formula	symmetry	method	result
Nb₂AgLiO₆	R3	HSE06	highest zone-centre vibration of the computed cell 916.6 cm⁻¹
ordered Zn₀.₅Cd₀.₅Se₀.₂₅S₀.₅Te₀.₂₅	Cm	GGA-PBEsol	highest zone-centre vibration of the computed cell 285.7 cm⁻¹; energy of mixing from Zn4SeS2Te and Cd4SeS2Te in the Cm structure 2.931 meV/atom; hole mass (harmonic mean over directions) 0.219 m_e
ordered In₀.₄Ga₀.₂Al₀.₄N	Cm	r²SCAN	highest zone-centre vibration of the computed cell 734.3 cm⁻¹; energy of mixing from Ga3Al2N5 and In3Al2N5 in the Imm2 structure 9.186 meV/atom
ordered Ga₂GeTe₀.₅Se₀.₅	I4̄	LDA	highest zone-centre vibration of the computed cell 294.2 cm⁻¹